First-principles data

| Compound | Space group | Case | Theory | Result |
|---|---|---|---|---|
| La2O9SiTi2 | C2/m | V_La× center (7-fold site), 28-atom supercell | r2SCAN+rVV10 | total magnetization of the cell 3 Bohr magnetons; highest spin moment of any atom 0.676 Bohr magnetons |
| BLaNNi | P4/nmm | (100)-oriented surface, thickness t = 3.8 Å | r2SCAN | mean density of states in a window of roughly ±0.2 eV centred on EF 0.590 states/eV per atom |
| TaW2 | P-3m1 | (10-10)-oriented surface, thickness t = 15.8 Å | PBE | γ_surf 3.4 J/m2 |
| HfZrGe2O8 | I-4 | neutral Zr-on-Ge antisite (site 1 of 2), 24-atom cell | PBEsol | mean outward relaxation of the nearest neighbours around the defect 0.185 Å; max. displacement of host atoms 0.189 Å |